DFT results

| Formula | Symmetry | Case | Theory | Remark | Conduction band minimum below the vacuum level [eV] | experiment |
|---|---|---|---|---|---|---|
| ZnCd3Se4 | I-42m | sheet, 2 layers | PBE+D3(BJ) | - | 4.44 | - |
| ZrSnS₄ | #74 | (110) surface, t_film = 7.7 Å | HSE06@PBE | - | 4.91 | - |
| GaAlSb₂ | #160 | (11-20) surface, t_film = 6.6 Å | revPBE | - | 4.40 | - |
| OsRuAs₄ | #10 | (110) surface, t_film = 5.3 Å | HSE06 | - | 4.26 | - |
| Mg₃ZnO₄ | #123 | (110) surface, t_film = 10.7 Å | PBE | - | 2.51 | - |
| CaMgC₂N₄ | #12 | (010) surface, t_film = 3.4 Å | PBEsol | - | 1.86 | - |
| 4H-Ge | #194 | (0001) surface, 13.2 Å slab, dangling bonds saturated with H | LDA | - | 4.30 | - |
| WMoS₄ | #59 | sheet, layer number N = 1 | r²SCAN+rVV10 | - | 4.10 | - |
| AgReO4 | I41/a | (001) surface, 11.3 Å film | SCAN | - | 5.16 | - |
| InSb2Se4Br | - | sheet | rev-vdW-DF2 | - | 4.55 | - |
| LiGaS₂ | - | (11-20) film, with a thickness of about 8 Å, orientation given in the ordered crystal's own axes | PBE0@PBE | - | 3.24 | - |
| CsLiBr₂ | #129 | (100) surface, t_film = 10.5 Å | PBE+D3 | - | 1.85 | - |
| beta-NaAlO₂ | - | (010) surface, t_film = 10.6 Å | HSE06@PBE | - | 2.37 | - |
| ZnSeO₄ | #13 | (001) surface, t_film = 9.6 Å | WC | doubtful: the cells may differ in a second way, such as a distortion that only some of them made, so their differences needn't come from the stated change | 5.52 | - |
| zinc-blende AlP | F-43m | (110) surface, 5.8 Å film | r2SCAN | - | 5.05 | - |
| A-type Y2O3 | P-3m1 | (11-20) surface, 7.3 Å film | HSE06@PBE | - | 1.35 | Y2O3 (Ia-3): electron affinity = 1.84 eV |